DFT results

tetragonal HgBeSe₂ (I4̄2d), vacancy on the Hg sublattice (V_Hg) by r2SCAN with HSE06 band edges -> zero phonon line (electron capture at charge -1) 1.27 eV, relaxation energy (electron capture at charge -1) 0.46 eV, mean phonon energy (electron capture at charge -1) 33 meV, classical barrier to nonradiative capture (electron capture at charge -1) 0.35 eV, emission peak if radiative (electron capture at charge -1) 0.80 eV, emission width at 300 K (electron capture at charge -1) 0.39 eV
monoclinic PuS₂Br₂ (C2/m) by hybrid DFT (HSE06) -> calculated layer band gap 1.45 eV
Mn3RhSe6 (R3), (0001) surface, ending in Mn over 3 Se and Mn and, on the other side, ending in Mn over 3 Se and Rh by DFT (r2SCAN) -> mean surface energy 0.20 J/m², mean tensile surface stress averaged over directions 0.5 N/m
monoclinic YAl₇N₈ (Cm), Zr replacing Y (Zr_Y) by r2SCAN with HSE06 band edges (remark: further charges may be stable) -> emission width at 300 K (hole capture at charge 0) 0.60 eV
Ca2V2O7 (C2/m), interstitial O, in the growth that favours it most by r2SCAN with HSE06 band edges -> formation energy with Fermi level at valence band top (charge +2) -1.04 eV, formation energy with Fermi level at valence band top (charge +1) 0.55 eV, formation energy with Fermi level at valence band top (charge 0) 2.19 eV, formation energy with Fermi level at valence band top (charge -1) 4.85 eV, formation energy with Fermi level at valence band top (charge -2) 7.82 eV
stannite Cu₂CdGeSe₄, Li replacing Cd (Li_Cd) by r2SCAN with HSE06 band edges -> transition level above valence band (0/-1) 0.05 eV, transition level below conduction band (0/-1) 0.80 eV
tetragonal AgRuO₄ (I4₁/a), (001) slab, 2 O termination above AgRu, pattern: 2 of 2 that end so by DFT (r2SCAN) -> work function 5.90 eV
wurtzite BeO, vacancy-B pair (V_Be–B_Be) by hybrid DFT (HSE06) -> binding energy (positive if they attract) (Fermi level at the valence band's top) -0.28 eV, binding energy (positive if they attract) (Fermi level at mid-gap) 1.64 eV, binding energy (positive if they attract) (between neutral defects) 7.45 eV
orthorhombic Mg₅(BO₃)₃F (Pnma), vacancy on the O sublattice (V_O), Wyckoff position 8d at (0.01, 0.14, 0.81) by r2SCAN with HSE06 band edges (remark: further charges may be stable) -> unpaired electrons (charge +2) 0.00, unpaired electrons (charge 0) 0.00, unpaired electrons (charge -1) 1
Ni (P63/mmc), (10-10) surface, ending in Ni over 2 Ni by DFT (r2SCAN) -> surface energy 2.20 J/m2; vs measured: Ni (Fm-3m): mean surface energy = 1.9 J/m²
Ba5TeSe4 (Immm), (010) surface, ending in Ba5TeSe4 over Ba5TeSe4, from the bulk band edges by r2SCAN+rVV10 -> electron affinity 2.42 eV
hexagonal GaN, Ga-Cd pair (Gaᵢ–Cd_Ga) by hybrid DFT (HSE06) -> binding energy (positive if they attract) (Cd_Ga(-1) + Ga_i(+3) → Cd_Ga–Ga_i(+2)) 2.40 eV, binding energy (positive if they attract) (Cd_Ga(-1) + Ga_i(+1) → Cd_Ga–Ga_i(0)) 0.94 eV